At the DFT (r2SCAN) level, C on O's site next to C on O's site in bixbyite In2O3 (Ia-3) (charge +2, atom: In with 4 O at 2.10 to 2.15 Å and 2 C at 2.27 Å, 2.3 Å from the defect) shows a Bader charge of In (ground state) of 1.79 e and a change in the Bader charge of In (from the perfect crystal) of -0.14 e.
According to DFT (r2SCAN), substitutional Mg on the Zn site in IGZO (#10) (Ga/Zn row ordering, q = 0) has a Bader charge of In (one atom 3.6 Å from the defect's centre) of 1.93 e.
At the DFT (r2SCAN) level, substitutional O on the P site in indium(III) phosphide (charge +1, atom: In with 1 O at 2.34 Å and 3 P at 2.57 Å, 2.3 Å from the defect) shows a Bader charge of In (ground state) of 0.95 e and a change in the Bader charge of In (from the perfect crystal) of 0.13 e.